Mn(OH)Br in P63mc
functional: HSE06
theoretical least direct gap: 3.65 eV

Ca$_3$La$_2$Mg$_4$ in P-3m1, no. 164
functional: r2SCAN
plasma frequency: 2.35 eV
rms Fermi velocity: 2.74 ×10⁵ m/s
resistivity times mean free path: 26.6 ×10⁻¹⁶ Ω m²
lowest plasma frequency: 2.27 eV
highest plasma frequency: 2.50 eV
resistivity times mean free path along best axis: 23.7 ×10⁻¹⁶ Ω m²

Eu$_2$H$_2$BrCl in P4mm, no. 99
functional: r²SCAN shifted to the HSE06 gap
refractive index at long wavelengths: 2.03
electronic permittivity: 4.11
refractive index at 589 nm: 2.14
birefringence at long wavelengths: 0.042
birefringence at 589 nm: 0.077
onset of direct absorption at 1 per μm: 2.49 eV

Mg$_2$Zn in P6$_2$22, no. 180
functional: r2SCAN
states at the Fermi level: 0.38 per eV per atom

RbTl$_2$In$_3$F$_{12}$ in R-3m, no. 166
functional: r2SCAN
theoretical band gap: 4.51 eV

Rb$_3$Rh$_2$H$_9$ in P6$_3$/mmc, no. 194
functional: r2SCAN
electron mass (in the ab plane): 1.6 m_e
electron mass (along c): 0.76 m_e

TiTaIn2 in P4/mmm
functional: r2SCAN
field gradient Vzz (Ti): 3.41 ×10²¹ V/m²
field gradient's asymmetry (Ti): 0.00
quadrupole coupling size (Ti): 20.4 MHz
highest NQR line (Ti): 4.37 MHz
field gradient Vzz (Ta): 20.2 ×10²¹ V/m²
field gradient's asymmetry (Ta): 0.00

ScPd$_4$Ag in C2/m, no. 12
functional: r2SCAN
mean interband ε2 from 800 to 2500 nm: 28

Pb(SeH)Br in C2/m, no. 12
functional: r²SCAN+rVV10
volume: 25.4 Å³/atom

Sc$_2$MgPt$_3$ in P4/mmm, no. 123
functional: r2SCAN
formation energy: -1.19 eV/atom

Ta$_4$Co$_5$As$_5$ in I-4, no. 82
functional: r2SCAN
energy above hull: 0.0 meV/atom
cohesive energy: 5.43 eV/atom
density: 10.43 g/cm³
formation energy with spin-orbit coupling: -0.440 eV/atom

Sc2TiP3 in C2/m
functional: r2SCAN
permittivity at 633 nm (ε1): 7.8
permittivity at 633 nm (ε2): 13

ZrZn$_7$ in P4/mmm, no. 123
functional: r2SCAN
mean Bader charge (Zr): 1.25 e
mean Bader charge (Zn): -0.18 e

CrZnAl$_2$ in P4/mmm, no. 123
functional: r2SCAN
magnetisation: 0.59 T
spin polarisation at Fermi level: 10 %

SrPdGa$_2$Ge in Imm2, no. 44
functional: r2SCAN
formation energy: -0.61 eV/atom

Tb$_5$Au$_2$Bi in I4/mcm, no. 140
functional: r2SCAN
resistivity times mean free path along worst axis: 28.3 ×10⁻¹⁶ Ω m²